Ag<sub>2</sub>CuSbS<sub>4</sub> (Pmn2<sub>1</sub>, No. 31) was studied in the study of doping limits (r2SCAN, against HSE06's band edges), where its n-type Fermi-level pinning position below the conduction band edge equals -0.04 eV.

ordered Bi<sub>2</sub>Te<sub>1.5</sub>Se<sub>1.5</sub> (R3m, No. 160) was studied in the study of doping limits (r2SCAN+rVV10, against HSE06's band edges), where its n-type Fermi-level pinning position below the conduction band edge equals -0.32 eV.